clean Ru(0001), reaction Ta(NMe2)5 → Ta(NMe2)4* + NMe2* (Ta(NMe2)5 = pentakis(dimethylamido)tantalum) at a full inhibitor layer of acetylacetone (enol) (bound by Hacac → C5H7O2* + ½ H2; 2.5 per nm²), less one molecule per cell,, A = 1.57 nm² per cell by r2SCAN+rVV10 (remark: not checked against measurements; a product has no bond to the surface, and might desorb) -> reaction energy with the products still adsorbed, referenced to the separated reactants 0.15 eV
elementary step BHCl* + * → BH* + Cl* on Ni(111) by RPBE//rev-vdW-DF2 (remark: not checked against measurements) -> reaction energy with each species adsorbed separately -0.05 eV
clean Cu(111), reaction RuO4 → RuO3* + O*, A = 0.88 nm² per cell by rev-vdW-DF2//r2SCAN+rVV10 (remark: not checked against measurements) -> adsorbed-product state energy with respect to the isolated reactants (with annealing of the surface) -2.19 eV
amorphous HfO2 with 6.7 OH/nm², reaction C5H13O2Si* + H2O → C5H14O3Si + H* at a full inhibitor layer of trimethoxy(propyl)silane (bound by Si(nPr)(OMe)3 + H* → SiC5H13O2* + CH4O; 2.5 per nm²), A = 1.19 nm² per cell by ωB97M-V//r2SCAN+rVV10 (remark: r2SCAN+rVV10 missed its lab check on layers' densities and losses; one patch of a glass that a learned potential made) -> reaction energy with the products still adsorbed, referenced to the separated reactants -0.13 eV, ΔEr for non-interacting reactants going to non-interacting products 1.27 eV, energy of desorption of the volatile product 1.41 eV
breakdown of Si(CH3)3 already adsorbed on tungsten (110) into Si(CH3)2* and CH3* by rev-vdW-DF2 (remark: not checked against measurements) -> reaction energy with each species adsorbed separately -0.51 eV
amorphous Si2N2O with 1.7 NH2, 3.4 OH and 3.4 NH per nm², reaction aniline → NHPh* + H* (by N-H scission, opening one of the surface's Si-N bonds), 1.18 nm² cell by HSE06-D3(BJ)//r2SCAN+rVV10 (remark: not checked against measurements; its edge-sharing tetrahedra may be unusually reactive; one patch of a glass that a learned potential made; the slab has a lower form) -> reaction energy with the products still adsorbed, referenced to the separated reactants -0.84 eV
elementary step CH3CCH* + * → CH2CCH* + H* on Rh(211) by r2SCAN+rVV10//rev-vdW-DF2 (remark: not checked against measurements; the slab's lower magnetic state isn't used) -> reaction energy with each species adsorbed separately -0.11 eV
Mo(NH)Cl3* dissociation to Mo(NH)Cl2* and Cl* on the Mo/N termination of β-Mo2N(001) by rev-vdW-DF2 (remark: this method puts whole depositions too far uphill; the program warned about an electronic state) -> reaction energy with each species adsorbed separately 0.19 eV
fluorinated rutile GeO2(110), with 5.6 terminal F and 5.6 bridging F per nm², etch step *GeF2 + HF(g) → *GeF2-F + H (on 1 O) (HF splitting its H-F bond), at a site with one Ge that starts bonded to O at 1.84, O at 1.84, O at 1.86, O at 1.86, F at 1.92 and F at 1.92 Å, 1.07 nm² cell by HSE06-D3(BJ)//r2SCAN+rVV10 (remark: not checked against measurements; other bonds change too; sensitive to the slab's thickness; the product isn't quite the equation's) -> E(product) − E(separated reactants) 1.29 eV
C–O bond cleavage in chemisorbed CO, leaving C and O adatoms on Mo(321) by rev-vdW-DF2 (remark: not checked against measurements) -> reaction energy with each species adsorbed separately -1.35 eV
hydrogenated a-SiCN containing 21 atom % H (Si46N32C26H28 supercell), reaction Si-H + NH3 → Si-NH2 + H2 of one molecule with one Si-H bond, lowest of all such bonds tested by rev-vdW-DF2 on r2SCAN+rVV10 geometries (remark: the same calculation in r2SCAN+rVV10 missed its lab check on reaction energies; the glass is a bond-switching model; this glass's gap and easiest reactions may be those of defects) -> reaction energy ΔE (from the isolated molecule and bare glass, byproduct released as gas, negative if favorable) -0.82 eV
the reaction SiHI2* → SiI2* + H* on Si-terminated IrSi(011) (axes b < a < c) by rev-vdW-DF2 (remark: not checked against measurements) -> reaction energy with each species adsorbed separately -0.33 eV